Simulation summary

Formula & Space group & Functional & Anisotropic Eliashberg Tc [K] \\
\hline
Ta7Ga intermetallic & Im-3m & anisotropic Eliashberg theory in PBEsol & 5.4 \\
zirconium telluride Zr3Te2 & I4/mmm & anisotropic Eliashberg theory in PBEsol & 0.0 \\
Ac4Bi3Po & Pm-3m & anisotropic Eliashberg theory in PBEsol & 0.0 \\
SrZn2 & Imma & anisotropic Eliashberg theory in PBEsol & 0.5 \\
YZrAs2 & R-3m & anisotropic Eliashberg theory in PBEsol & 0.5 \\
Yb2IrIn8 intermetallic & P4/mmm & anisotropic Eliashberg theory in PBEsol & 0.0 \\
calcium copper silicide CaCuSi & P-6m2 & anisotropic Eliashberg theory in PBEsol & 3.4 \\
terbium scandium sulfide TbSc4S5 & I4/m & anisotropic Eliashberg theory in PBEsol & 7.0 \\
RuPdAl2 intermetallic & Fm-3m & anisotropic Eliashberg theory in PBEsol & 0.0 \\
palladium silver hydride Pd2AgH2 & P3m1 & anisotropic Eliashberg theory in PBEsol & 0.2 \\
FeB-type YNi & Pnma & anisotropic Eliashberg theory in PBEsol & 0.5 \\
palladium beryllium arsenide PdBeAs & F-43m & anisotropic Eliashberg theory in PBEsol & 7.2 \\
AuCdPb intermetallic & F-43m & anisotropic Eliashberg theory in PBEsol & 0.2 \\
thorium zirconium antimonide ThZrSb & I4/mmm & anisotropic Eliashberg theory in PBEsol & 0.0 \\
Pt7Al & P4/mmm & anisotropic Eliashberg theory in PBEsol & 0.9 \\
LiMgAgHg intermetallic & F-43m & anisotropic Eliashberg theory in PBEsol & 0.3 \\